First-principles data

PET-OMat-S (machine-learned potential) gives Sc6Cu4AlIn (Cmmm) a configurational energy (I4/mmm ordering taken as zero) of -3.213 meV atom⁻¹.

SCAN+rVV10 gives MoRu4Al3 (Pmmm) (remark: doubtful: it includes the strain energy of another functional's geometry) a configurational energy (I4/mmm ordering taken as zero) of 7.893 meV atom⁻¹.

PET-OMat-S+D3(BJ) (machine-learned potential) predicts that NaAcPb2S4 (F222) has a configurational energy (I4/mmm ordering taken as zero) of 19.50 meV atom⁻¹.

optB88-vdW gives Ba4Rh2AgAuN2 (P4/mmm) (P4/mmm order with 0% unlike pairs) (remark: doubtful: it includes the strain energy of another functional's geometry) a configurational energy (I4/mmm ordering taken as zero) of -0.649 meV atom⁻¹.

EAM (force field) gives Au2Cu (Cmmm) a configurational energy (I4/mmm ordering taken as zero) of -10.93 meV atom⁻¹.

MACE-MPA-0 (machine-learned potential) gives Au4In3Sb (P2/c) (remark: doubtful: the cells may differ in a second way, such as a distortion that only some of them made, so their differences needn't come from the stated change) a configurational energy (I4/mmm ordering taken as zero) of -18.95 meV atom⁻¹.

OFR2 predicts that Sn2CdS3 (Cmmm) (Cmmm order) (remark: doubtful: it includes the strain energy of another functional's geometry) has a configurational energy (I4/mmm ordering taken as zero) of 7.631 meV atom⁻¹.

HSEsol predicts that Sc4BiSe3 (P2/c) (remark: doubtful: it includes the strain energy of another functional's geometry) has a configurational energy (I4/mmm ordering taken as zero) of -27.74 meV atom⁻¹.

r²SCAN-L gives Ta3HfO8 (Pmmm) (remark: doubtful: it includes the strain energy of another functional's geometry) a configurational energy (I4/mmm ordering taken as zero) of 0.333 meV atom⁻¹.

LDA predicts that Pt2Ag (Cmcm) (remark: doubtful: it includes the strain energy of another functional's geometry) has a configurational energy (I4/mmm ordering taken as zero) of 22.19 meV atom⁻¹.

optPBE-vdW gives Mg4Pd3Cu (Cmcm) (remark: doubtful: it includes the strain energy of another functional's geometry) a configurational energy (I4/mmm ordering taken as zero) of -0.012 meV atom⁻¹.

vdW-DF-cx gives Nb6MoPd (Cmmm) (remark: doubtful: it includes the strain energy of another functional's geometry) a configurational energy (I4/mmm ordering taken as zero) of -29.47 meV atom⁻¹.

HSE06 gives Pb2CdSnTe4 (F222) (remark: doubtful: it includes the strain energy of another functional's geometry) a configurational energy (I4/mmm ordering taken as zero) of -8.575 meV atom⁻¹.

r²SCAN+SOC gives Zr4PtIn2Ga (I4mm) (remark: doubtful: it includes the strain energy of another functional's geometry) a configurational energy (I4/mmm ordering taken as zero) of -0.504 meV atom⁻¹.

rVV10 gives La4Bi3Te (P2/c) (remark: doubtful: it includes the strain energy of another functional's geometry) a configurational energy (I4/mmm ordering taken as zero) of 1.423 meV atom⁻¹.

OFR2 predicts that SnCd3Se4 (P2/c) (remark: doubtful: it includes the strain energy of another functional's geometry) has a configurational energy (I4/mmm ordering taken as zero) of -10.79 meV atom⁻¹.

HSE06 gives TaW2Mo5 (P42/mmc) (remark: doubtful: it includes the strain energy of another functional's geometry) a configurational energy (I4/mmm ordering taken as zero) of -0.096 meV atom⁻¹.

HSE06 predicts that Ba4SbTe2I (P2) has a configurational energy (I4/mmm ordering taken as zero) of -2.602 meV atom⁻¹.

EAM (force field) predicts that PdAu2 (Cmmm) has a configurational energy (I4/mmm ordering taken as zero) of -4.895 meV atom⁻¹.

LDA gives Y4Sb3Bi (Cmmm) (remark: doubtful: it includes the strain energy of another functional's geometry) a configurational energy (I4/mmm ordering taken as zero) of -1.141 meV atom⁻¹.

r2SCAN gives Sr6ZnAl (Pmmm) (remark: doubtful) a configurational energy (I4/mmm ordering taken as zero) of -0.205 meV atom⁻¹.

SevenNet-l3i5 (machine-learned potential) predicts that TiNbRh6In4 (Cmmm) has a configurational energy (I4/mmm ordering taken as zero) of -1.033 meV atom⁻¹.

TM gives PbCdSn2Se4 (Cmme) (remark: doubtful: it includes the strain energy of another functional's geometry) a configurational energy (I4/mmm ordering taken as zero) of 8.423 meV atom⁻¹.

MACE-MPA-0 (machine-learned potential) gives AgBiSb2Te4 (Cmmm) a configurational energy (I4/mmm ordering taken as zero) of -16.15 meV atom⁻¹.

MACE-MPA-0 (machine-learned potential) gives Sc4SbTe3 (Pmmm) a configurational energy (I4/mmm ordering taken as zero) of -1.748 meV atom⁻¹.

PET-OMAD-S (machine-learned potential) predicts that Rh2ZnPdBi8 (Pmmm) has a configurational energy (I4/mmm ordering taken as zero) of 2.105 meV atom⁻¹.

LDA gives Ca4Zn2N2BiSb (P4/mmm) (P4/mmm order with 0% unlike pairs) (remark: doubtful: it includes the strain energy of another functional's geometry) a configurational energy (I4/mmm ordering taken as zero) of -1.271 meV atom⁻¹.

SCAN gives NiAu2 (Cmcm) a configurational energy (I4/mmm ordering taken as zero) of 34.55 meV atom⁻¹.

LDA gives Y4BiTe3 (P2/c) (remark: doubtful: it includes the strain energy of another functional's geometry) a configurational energy (I4/mmm ordering taken as zero) of 1.653 meV atom⁻¹.

PBEsol gives Sc2TiN3 (Cmcm) (remark: doubtful) a configurational energy (I4/mmm ordering taken as zero) of -0.738 meV atom⁻¹.

r2SCAN predicts that Au4Sn2BiSb (P2) (remark: doubtful: it includes the strain energy of another functional's geometry) has a configurational energy (I4/mmm ordering taken as zero) of 0.496 meV atom⁻¹.

TM gives CdPd5Zn2 (P4_2/mmc) (remark: doubtful: it includes the strain energy of another functional's geometry) a configurational energy (I4/mmm ordering taken as zero) of -28.46 meV atom⁻¹.